First-principles data

r2SCAN gives tetragonal CaIr2GaP (calcium iridium gallium phosphide) (P4/nmm) a calcium 3d density of states at the Fermi energy per eV per calcium atom of 0.27, an iridium 5d density of states at the Fermi energy per eV per iridium atom of 0.38, a gallium 4s density of states at the Fermi energy per eV per gallium atom of 0.046, a gallium 4p density of states at the Fermi energy per eV per gallium atom of 0.43 and a phosphorus 3p density of states at the Fermi energy per eV per phosphorus atom of 0.24.
r2SCAN+U predicts that CaCo3Pd4O12 (Im-3) has a calcium 3d density of states at the Fermi energy per eV per calcium atom of 0.022, a cobalt 3d density of states at the Fermi energy per eV per cobalt atom of 0.35, a palladium 4d density of states at the Fermi energy per eV per palladium atom of 0.64 and an oxygen 2p density of states at the Fermi energy per eV per oxygen atom of 0.25.
r2SCAN predicts that trigonal intermetallic Sc4Mg3In2 (P-3m1) has a scandium 3d density of states at the Fermi energy per eV per scandium atom of 0.76, an indium 5s density of states at the Fermi energy per eV per indium atom of 0.007 and an indium 5p density of states at the Fermi energy per eV per indium atom of 0.23.
r2SCAN predicts that rhombohedral intermetallic Zr3Co8Ga (R3m) has a zirconium 4d density of states at the Fermi energy per eV per zirconium atom of 0.52, a cobalt 3d density of states at the Fermi energy per eV per cobalt atom of 1.08, a gallium 4s density of states at the Fermi energy per eV per gallium atom of 0.052 and a gallium 4p density of states at the Fermi energy per eV per gallium atom of 0.35.
r2SCAN predicts that monoclinic intermetallic CaAu11Sn (C2/m) has a calcium 3d density of states at the Fermi energy per eV per calcium atom of 0.21, a gold 5d density of states at the Fermi energy per eV per gold atom of 0.075, a tin 5s density of states at the Fermi energy per eV per tin atom of 0.10 and a tin 5p density of states at the Fermi energy per eV per tin atom of 0.40.
r2SCAN gives monoclinic Ni2ZnB (nickel zinc boride) (C2/m) a nickel 3d density of states at the Fermi energy per eV per nickel atom of 0.40, a zinc 3d density of states at the Fermi energy per eV per zinc atom of 0.009 and a boron 2p density of states at the Fermi energy per eV per boron atom of 0.20.
r2SCAN predicts that orthorhombic BaMg5Si2 (barium magnesium silicide) (Immm) has a barium 5d density of states at the Fermi energy per eV per barium atom of 0.43 and a silicon 3p density of states at the Fermi energy per eV per silicon atom of 0.24.
r2SCAN gives orthorhombic intermetallic CaYNi2In4 (Amm2) a calcium 3d density of states at the Fermi energy per eV per calcium atom of 0.32, an yttrium 4d density of states at the Fermi energy per eV per yttrium atom of 0.73, a nickel 3d density of states at the Fermi energy per eV per nickel atom of 0.38, an indium 5s density of states at the Fermi energy per eV per indium atom of 0.043 and an indium 5p density of states at the Fermi energy per eV per indium atom of 0.36.
r2SCAN predicts that tetragonal intermetallic Ti3MnPt12 (P4/mmm) has a titanium 3d density of states at the Fermi energy per eV per titanium atom of 0.23, a manganese 3d density of states at the Fermi energy per eV per manganese atom of 0.15 and a platinum 5d density of states at the Fermi energy per eV per platinum atom of 0.53.
r2SCAN predicts that orthorhombic intermetallic PdCuAg (Cmcm) has a palladium 4d density of states at the Fermi energy per eV per palladium atom of 0.24, a copper 3d density of states at the Fermi energy per eV per copper atom of 0.12 and a silver 4d density of states at the Fermi energy per eV per silver atom of 0.043.
r2SCAN predicts that orthorhombic intermetallic LaEuPd2 (Amm2) has a lanthanum 5d density of states at the Fermi energy per eV per lanthanum atom of 0.89, a lanthanum 4f density of states at the Fermi energy per eV per lanthanum atom of 0.076, a europium 5d density of states at the Fermi energy per eV per europium atom of 0.61, a europium 4f density of states at the Fermi energy per eV per europium atom of 0.64 and a palladium 4d density of states at the Fermi energy per eV per palladium atom of 0.098.
r2SCAN predicts that orthorhombic TbRhGe (terbium rhodium germanide) (Pnma) has a terbium 5d density of states at the Fermi energy per eV per terbium atom of 0.43, a rhodium 4d density of states at the Fermi energy per eV per rhodium atom of 0.40, a germanium 4s density of states at the Fermi energy per eV per germanium atom of 0.026 and a germanium 4p density of states at the Fermi energy per eV per germanium atom of 0.32.
r2SCAN predicts that tetragonal intermetallic SrNiSn3 (I4mm) has a strontium 4d density of states at the Fermi energy per eV per strontium atom of 0.18, a nickel 3d density of states at the Fermi energy per eV per nickel atom of 0.37, a tin 5s density of states at the Fermi energy per eV per tin atom of 0.054 and a tin 5p density of states at the Fermi energy per eV per tin atom of 0.30.
r2SCAN predicts that CrRu4Al3 (I4/mmm) has a chromium 3d density of states at the Fermi energy per eV per chromium atom of 0.58, a ruthenium 4d density of states at the Fermi energy per eV per ruthenium atom of 0.66 and an aluminum 3p density of states at the Fermi energy per eV per aluminum atom of 0.076.
r2SCAN predicts that hexagonal BaC6 (barium carbide) (P63/mmc) has a barium 5d density of states at the Fermi energy per eV per barium atom of 0.54 and a carbon 2p density of states at the Fermi energy per eV per carbon atom of 0.12.
r2SCAN predicts that hexagonal intermetallic PdAu15 (P-6m2) has a palladium 4d density of states at the Fermi energy per eV per palladium atom of 0.35 and a gold 5d density of states at the Fermi energy per eV per gold atom of 0.11.
r2SCAN gives rhombohedral AgBi2PtO6 (silver bismuth platinum oxide) (R3) a silver 4d density of states at the Fermi energy per eV per silver atom of 0.21, a bismuth 6s density of states at the Fermi energy per eV per bismuth atom of 0.27, a bismuth 6p density of states at the Fermi energy per eV per bismuth atom of 0.071, a platinum 5d density of states at the Fermi energy per eV per platinum atom of 0.78 and an oxygen 2p density of states at the Fermi energy per eV per oxygen atom of 0.44.
r2SCAN gives rhombohedral intermetallic Pd3Au2Zn2 (R-3m) a palladium 4d density of states at the Fermi energy per eV per palladium atom of 0.20, a gold 5d density of states at the Fermi energy per eV per gold atom of 0.087 and a zinc 3d density of states at the Fermi energy per eV per zinc atom of 0.007.
r2SCAN predicts that orthorhombic intermetallic V3Rh2Ir (Cmmm) has a vanadium 3d density of states at the Fermi energy per eV per vanadium atom of 1.14, a rhodium 4d density of states at the Fermi energy per eV per rhodium atom of 0.39 and an iridium 5d density of states at the Fermi energy per eV per iridium atom of 0.33.
r2SCAN predicts that hexagonal ScCo6Ge4 (scandium cobalt germanide) (P-6m2) has a scandium 3d density of states at the Fermi energy per eV per scandium atom of 0.40, a cobalt 3d density of states at the Fermi energy per eV per cobalt atom of 0.79, a germanium 4s density of states at the Fermi energy per eV per germanium atom of 0.034 and a germanium 4p density of states at the Fermi energy per eV per germanium atom of 0.19.
r2SCAN predicts that hexagonal Ba2In6Ge3 (barium indium germanide) (P-62m) has a barium 5d density of states at the Fermi energy per eV per barium atom of 0.40, an indium 5s density of states at the Fermi energy per eV per indium atom of 0.17, an indium 5p density of states at the Fermi energy per eV per indium atom of 0.25, a germanium 4s density of states at the Fermi energy per eV per germanium atom of 0.096 and a germanium 4p density of states at the Fermi energy per eV per germanium atom of 0.40.
r2SCAN predicts that orthorhombic TiNbB3 (titanium niobium boride) (Cmcm) has a titanium 3d density of states at the Fermi energy per eV per titanium atom of 0.28, a niobium 4d density of states at the Fermi energy per eV per niobium atom of 0.34 and a boron 2p density of states at the Fermi energy per eV per boron atom of 0.037.
r2SCAN gives cubic perovskite CaPdH3 a calcium 3d density of states at the Fermi energy per eV per calcium atom of 0.20, a palladium 4d density of states at the Fermi energy per eV per palladium atom of 0.20 and a hydrogen 1s density of states at the Fermi energy per eV per hydrogen atom of 0.052.
r2SCAN predicts that orthorhombic intermetallic Co2NiZn8 (Immm) has a cobalt 3d density of states at the Fermi energy per eV per cobalt atom of 0.46, a nickel 3d density of states at the Fermi energy per eV per nickel atom of 0.33 and a zinc 3d density of states at the Fermi energy per eV per zinc atom of 0.006.